- α-quartz SiO2(0001) with a geminal silanol density of 9.7 nm⁻², etch step (*O)SiF3 + MeOH(g) → *OH + SiF3(OCH3)(g) (MeOH breaking the last Si-O back bond; once the site has reacted with 1 HF), simulation cell of 1.44 nm²: rev-vdW-DF2//r²SCAN+rVV10 (remark: not checked against measurements; a better way to the gas may need less) energy required to desorb the volatile reaction product 0.30 eV
- m-hafnia, point defect Ta_Hf, ground-state configuration in each charge state: r²SCAN (remark: not checked against measurements) relaxation volume at charge +1, Fermi level at the top of the valence band -4.1 Å^3, relaxation volume ΔV_rel of the +1 charge state, Fermi energy at the conduction band edge -3.2 Å^3, change in formation energy per unit tensile biaxial strain in the (001) plane for charge state +1 with the Fermi level at the valence band maximum 90 meV/%, strain derivative of the defect formation energy under uniaxial tension along [100], charge state +1, Fermi level at the VBM 59 meV/%
- the aqueous conversion of [WO2(C3H3O4)2(H2O)] (distorted octahedral, singlet, ligand bound by 3 carboxyl O, protonated at carboxyl O ×2) to [WO2(C3H3O4)2] (octahedral, singlet, ligand bound by 4 carboxyl O, protonated at carboxyl O ×2), balanced by liquid water; ligand, in any protonation state: malonate: r²SCAN-D4/SMD//B3LYP-D4 with no outer waters (remark: not checked against measurements) standard Gibbs energy change at 25 °C -11.0 kJ/mol
- a-InGaZnO4 obtained at a quenching rate of 270 K ps⁻¹, O atom (bonded to 2 Ga and 1 Zn; 3.09 Å from the defect) at interstitial H (charge -1; as H on metal; nearest metals Ga at 1.7 Å, Ga at 1.8 Å, Ga at 2.5 Å, In at 2.8 Å and Ga at 3.2 Å): r²SCAN (remark: such values missed their lab check; a learned potential made the glass; usually not the lowest form at this charge; includes a lasting rearrangement of the glass) ¹⁷O quadrupolar coupling constant C_Q 5.58 MHz, asymmetry parameter η of the electric field gradient tensor 0.42
- interstitial H in non-crystalline In-Zn oxide of metal ratio In:Zn = 2:1, defect charge -1, three In–H bonds of 1.83, 2.08 and 2.37 Å, nearest O at 2.42 Å from H: r²SCAN (remark: a learned potential made the glass; this method's wavenumbers just missed their lab check) top harmonic frequency among the H vibrations 1396 cm^-1, H Bader charge -0.44 e
- N in place of O in the a-HfO2 stack between Ti3AlC(001) electrodes, 1.6 Å from the outermost atomic plane of the electrode at interface 1, coordinated by 1 Al and 2 Hf, 7.2×10¹³ cm⁻²: r²SCAN (remark: one site in one model; the oxide holds a little charge at the Fermi level; only its sign was checked against measurements) shift of the metal/oxide barrier for electrons (positive toward higher effective work function) 0.09 eV
- amorphous In-Ga mixed oxide with a molar In-to-Ga ratio of 1:5, O atom (neighbours Ga at 1.79 Å (which has 4 O), Ga at 1.82 Å (4 O); 3.7 Å from the defect) at an O vacancy (charge +2; the missing O was bonded to 4 Ga; nearest metals Ga at 2.2 Å, Ga at 2.2 Å, Ga at 2.5 Å, Ga at 2.7 Å and Ga at 3.5 Å): r²SCAN ΔSCF (remark: not checked against measurements; a learned potential made the glass; without the cell's charged background, about 0.2 eV higher per unit of positive charge) E_B(O 1s) − ⟨E_B(O 1s, defect-free film)⟩ -0.88 eV
- wurtzite Al0.67Sc0.33N with B on 8.33% of the cation sites, (0001) film at -2% biaxial strain, one quasi-random Al28Sc16B4N48 cell: GGA-PBEsol (remark: the same calculation in r2SCAN+rVV10 missed its lab check) electromechanical coupling coefficient k_t² 9.0 %
- dissociative ionization of gaseous Rh(CO)(N2) to Rh(CO)⁺ + N2 + 2e⁻ by electron impact: B2GP-PLYP-D3(BJ)//ωB97X-D3(BJ) (remark: not checked against measurements) 0 K thermochemical threshold energy 8.88 eV
- amorphous In-Ga-Zn oxide (In:Ga:Zn = 3:2:1), O atom (bonded to 2 Ga and 2 Zn; 2.93 Å from the defect) at interstitial H (charge -1; as a hydroxyl; nearest metals Ga at 2.3 Å, Zn at 2.5 Å, Ga at 2.6 Å, In at 2.8 Å and In at 2.8 Å): LAK on r²SCAN geometries (remark: such values missed their lab check; a learned potential made the glass; metals trap two of the electrons, and in HSE06 such forms are almost never as stable as charge +1; includes a lasting rearrangement of the glass) ¹⁷O quadrupolar coupling constant C_Q 2.58 MHz
- the gas-phase dissociative ionization e⁻ + W(CO)(PH3) → W(PH3)⁺ + CO + 2 e⁻: PBE0-D3(BJ)//ωB97X-D3(BJ) (remark: not checked against measurements) 0 K thermochemical threshold energy 8.05 eV
- ion-pair process e⁻ + Pd(CO)2 → [Pd(CO)]⁻ + [CO]⁺ + e⁻ (gas phase): B2GP-PLYP-D3(BJ)//ωB97X-D3(BJ) (remark: not checked against measurements) 0 K thermochemical threshold energy 15.01 eV